| formula | symmetry | case | method | ¹⁴N A-tensor eigenvalue of smallest magnitude [MHz] | intermediate-magnitude principal value of the ¹⁴N hyperfine tensor [MHz] | largest-magnitude principal value of the ¹⁴N hyperfine tensor [MHz] | part of the ¹⁴N hyperfine constant a_iso due to core-electron spin polarization [MHz] |
|---|---|---|---|---|---|---|---|
| wurtzite AlN | P63mc | Hf on Al's site next to Y on Al's site, charge -1, spin 1, about Cs symmetry, nucleus: N with 3 Al at 1.86 to 1.88 Å, 1 Hf at 2.12 Å and 1 Y at 2.97 Å, 2.12 Å from the atom with the most spin | HSE06 | 2.51 | 4.99 | 5.31 | -0.95 |